{"formula": "Ge(100)-(2×1) with coadsorbed OH and H (one pair per dimer, all OH along one edge of the dimer row)", "case": "band of the symmetric C-H stretch of CH3 bonded to N (6 modes per cell) at the reacting site after the step O-H* + Hf(NMe2)4 → O-Hf(NMe2)3* + HNMe2, 1.3 nm² supercell", "xc": "rev-vdW-DF2", "remark": "the product may have lower forms", "intensity-weighted centroid of the harmonic frequencies [cm-1]": 2853}
{"formula": "the reaction Al(Me-amd)I* → AlI* + Me-amd* on Al/Co-terminated CoAl(110)", "case": "Me-amd: N,N'-dimethylacetamidinate", "xc": "harmonic transition-state theory on RPBE//rev-vdW-DF2", "remark": "the barrier may be far too high, as the path may not begin at the reactant's lowest pose", "log10 of the reverse rate coefficient in s⁻¹ per surface site at 300 °C, for unit coverages of the reacting species": 8.2}
{"formula": "gold (Au)", "sg": "Fm-3m, no. 225", "case": "suspended 1.56 nm diameter [100]-oriented nanowire, 45 atoms/cell", "xc": "RPBE on rescaled r2SCAN geometries", "remark": "not checked against measurements", "formation energy per atom relative to the parent bulk crystal at 0 K [eV/atom]": 0.208, "effective surface energy γ_eff at 0 K (excess energy per nominal area) [J m-2]": 0.71}
{"formula": "P-doped Si3Ge (P-4m2, 2.08% of Si sites substituted, 7.5×10²⁰ cm⁻³)", "case": "ordered alloy, periodic array of neutral dopants, site beside 4 Si, at the undoped r2SCAN lattice, site symmetry -42m, no spin-orbit coupling", "xc": "LAK on r2SCAN geometries", "remark": "the same calculation in HSE06 missed its lab check; another form is close in energy, and other methods may prefer it; the sampled k-points may miss some valleys", "optical mass m_opt with the donors replaced by host atoms and jellium at the same free-electron count [m0]": 0.456, "Drude plasma frequency of the pristine host with the same electron concentration and a uniform compensating background [eV]": 1.51}
{"formula": "gaseous norbornadiene", "case": "name: bicyclo[2.2.1]hepta-2,5-diene", "xc": "r2SCAN-D4//ωB97X-D3(BJ)", "ionization energy (adiabatic) [eV]": 7.92}
{"formula": "Y-doped polar orthorhombic Hf0.5Zr0.5O2 (Pca2₁) with Y on 6.25% of cation sites and charge-compensating vacancies on 1.56% of O sites", "case": "(111) layer under equibiaxial strain of -1%, one Hf15Zr15Y2O63 special quasi-random cell, domain-wall-free polarization reversal through the tetragonal phase", "xc": "r2SCAN+rVV10", "average displacement of the anions with respect to the cations [Å]": 0.547, "effective charge of an anion over its travel [e]": -1.96}
{"formula": "gaseous SnH(vinyl)", "case": "name: hydrido(vinyl)tin", "xc": "ωB97M-V//ωB97X-D3(BJ)", "remark": "not checked against measurements", "vertical ionisation energy (VIE) [eV]": 8.44, "adiabatic ionization potential with rearrangement of the cation [eV]": 6.59, "E(neutral) − E(anion) with both at the neutral equilibrium geometry [eV]": 0.96, "adiabatic electron affinity (AEA) [eV]": 1.06, "anion VDE [eV]": 1.05}
{"formula": "cobalt disilicide (CoSi2)", "sg": "Fm-3m, no. 225", "case": "(211) slab", "xc": "r2SCAN+rVV10//rev-vdW-DF2", "remark": "not checked against measurements", "electron work function [eV]": 4.95, "experimental value": "CoSi2 (Fm-3m): work function = 4.4 eV"}
{"formula": "tellurium-I", "case": "Br_Te center", "xc": "DD-RSH-CAM", "remark": "a charge may not be stable; this method missed its lab check", "lowest stable charge state q [e]": -1}
{"formula": "Ti6O", "sg": "P-31m", "case": "r2SCAN structure", "xc": "LAK", "product of bulk resistivity and electron mean free path for current along a, with constant mean free path [×10⁻¹⁶ Ω m²]": 24.9, "resistivity–mean free path product for transport along c, constant-λ approximation [×10⁻¹⁶ Ω m²]": 12.4, "resistivity-mean free path product ρλ in the constant-λ approximation (from the orientationally averaged conductivity) [×10⁻¹⁶ Ω m²]": 18.6}
{"formula": "amorphous Ga-Zn mixed oxide with a molar Ga-to-Zn ratio of 1:1", "case": "Ga atom (bonded to 4 O; to 5 O without the defect; 3.98 Å from the defect) at interstitial H (charge -1; as H on metal; nearest metals Zn at 1.7 Å, Zn at 1.9 Å, Zn at 2.3 Å, Zn at 2.8 Å and Zn at 3.0 Å)", "xc": "HSE06 on r2SCAN geometries", "remark": "such values missed their lab check; a learned potential made the glass; usually not the lowest form at this charge; includes a lasting rearrangement of the glass", "⁷¹Ga quadrupolar coupling constant C_Q [MHz]": -25.0}
{"formula": "B2 nickel monoaluminide", "case": "Cu_Al center", "xc": "RPBE", "remark": "not checked against measurements", "principal value of the isotropic elastic dipole tensor, P (positive = expansive) [eV]": -1.3}
{"formula": "reactant complex of the gas-phase reaction HfCpCl3 + Si(OOH)(OSiH3)3 → Hf(OOSi(OSiH3)3)CpCl2 + HCl", "case": "singlet; second reactant: a molecular model of a hydroperoxide; surface modeled: silica", "xc": "ωB97M-V//ωB97X-D3(BJ)", "remark": "not checked against measurements", "enthalpy relative to the separated reactants at 298 K [kJ mol⁻¹]": -60.2}
{"formula": "O_i in a-InGaZnO4 (quench rate 270 K/ps)", "case": "at a site where it rests at charge 0 as a peroxide ion, with O bonded to Ga at 1.84 Å, Zn at 2.01 Å, and O bonded to In at 2.13 Å, Fermi level at the conduction band minimum, against ½O2", "xc": "HISS", "remark": "a learned potential made the glass; not checked against measurements, and a related check on crystals missed; one site in one model", "E_form, charge state 0 [eV]": 1.07, "E_form, charge state -2 [eV]": -1.77}
{"formula": "an O dangling bond (backed by one Si) with added H near the interface of SiO2 on Si0.75Ge0.25(001) strained to Si", "case": "5.4 Å into the amorphous SiO2 from interface 1", "xc": "r2SCAN meta-GGA", "remark": "one site in one model; a lower structure may be missing; the same calculation in HSE06 missed its lab check", "binding energy (BE) relative to gas-phase atomic H (E_F − E_VBM = 0 in Si0.75Ge0.25, positive means bound) [eV]": 4.71, "hydrogen binding energy referenced to the isolated atom (Fermi energy at the center of the Si0.75Ge0.25 bandgap, positive if favorable) [eV]": 4.43, "BE w.r.t. free H atom (positive = bound, E_F at Si0.75Ge0.25 CB edge) [eV]": 4.14}
{"formula": "indium monoarsenide (InAs)", "sg": "F-43m, no. 216", "case": "Zr_In at the (111) CTB, rotation-type twin, total supercell charge +1", "xc": "PBEsol on r2SCAN geometries", "remark": "not checked against measurements", "dopant segregation energy at the site closest to the fault plane, taken from the side of the polar fault with the lower dopant energy, negative values meaning segregation is favored [eV]": -0.074}
{"formula": "F⁺ fragment ion production via e⁻ + SiF2(OH) → SiF(OH) + F⁺ + 2e⁻ in the gas phase", "xc": "ωB97M-V//ωB97X-D3(BJ)", "remark": "not checked against measurements", "thermochemical threshold E_th(0 K) [eV]": 21.73}
{"formula": "cubic strontium titanium trioxide", "sg": "Pm-3m, no. 221", "case": "Mo_Sr center", "xc": "HSE06 hybrid DFT", "remark": "a charge may not be stable", "zero-phonon line energy E_ZPL for capture of a hole by the defect with charge +3 [eV]": 2.01, "Franck–Condon relaxation energy on hole trapping by the +3 charge state [eV]": 1.02, "average phonon energy ⟨ħω⟩ for hole trapping at a defect of charge +3 [meV]": 65, "Huang–Rhys factor (lower bound) for hole capture in the +3 charge state": 15.6, "classical activation energy for non-radiative capture of a hole by the defect with charge +3 [eV]": 0.24, "luminescence peak if a centre of charge +3 captures a hole radiatively [eV]": 0.99}
{"formula": "the reaction acac* + NH3* → Hacac* + NH2* on Mo(321)", "case": "Hacac: acetylacetone (enol), acac: acetylacetonate", "xc": "RPBE//rev-vdW-DF2", "remark": "not checked against measurements", "energy change of the surface reaction, each species adsorbed on its own [eV]": -0.22}
{"formula": "fully OH-capped Si(111) (1:1 ratio of OH to top-layer Si)", "case": "etch step (*Si)3Si(OH) + HBr(g) → (*Si)3SiBr + H2O(g) (HBr replacing OH), 1.15 nm² supercell", "xc": "rev-vdW-DF2//r2SCAN+rVV10", "remark": "r2SCAN+rVV10 missed its lab check on barriers; a higher saddle may lie on the way; the saddle covers only a later part of the step", "activation energy relative to the start of the reaction path [eV]": 0.48, "relative TS energy (separated reactants = 0) [eV]": -0.17}
{"formula": "H out-diffusion at the Pd(100) surface", "case": "H coverage 1.6 nm⁻², lowest-energy subsurface site (depth ≤ 2.15 Å) → lowest-energy adsorption site, no tunneling correction", "xc": "RPBE + harmonic transition-state theory on rescaled rev-vdW-DF2 geometries and vibrations", "log10 of the rate coefficient in 1/s at 200 °C": 12.9, "log10 of the rate coefficient in 1/s at 300 °C": 12.9, "log10 of the rate coefficient in 1/s at 400 °C": 13.0}
{"formula": "amorphous In-Ga-Zn oxide (In:Ga:Zn = 1:3:2)", "case": "Ga atom (bonded to 5 O; to 4 O without the defect; 2.76 Å from the defect) at interstitial H (charge -1; as H on metal; nearest metals Ga at 1.6 Å, Ga at 2.4 Å, Zn at 2.4 Å, Ga at 2.8 Å and Zn at 2.9 Å)", "xc": "LAK on r2SCAN geometries", "remark": "such values missed their lab check; a learned potential made the glass; usually not the lowest form at this charge; includes a lasting rearrangement of the glass", "⁷¹Ga quadrupolar coupling constant C_Q [MHz]": 21.9}
{"formula": "α-aluminum(III) oxide", "sg": "R-3c, no. 167", "case": "Co_Al center", "xc": "DD-RSH-CAM", "nearest-neighbour Co–O distance, charge state +4 [Å]": 1.88, "Co dopant offset from the lattice site at q = +4 [Å]": 0.15, "nearest-neighbour Co–O distance, charge state +2 [Å]": 1.85, "Co dopant offset from the lattice site at q = +2 [Å]": 0.14, "nearest-neighbour Co–O distance, charge state 0 [Å]": 1.89, "Co dopant offset from the lattice site at q = 0 [Å]": 0.02}
{"formula": "HgNa2Pb", "sg": "Cmcm, no. 63", "case": "crystal structure from r²SCAN, lattice constants ordered c < b < a", "xc": "DFT (PBEsol)", "ballistic conductance per unit area across the (111) plane [×10¹⁵ S/m²]": 0.195}